At the rev-vdW-DF2 level, CuO(iPr-amd) adsorbed on Cu(111) (iPr-amd: N,N'-diisopropylacetamidinate) shows a length of the Cu–O bond in the adsorbed state of 1.83 Å.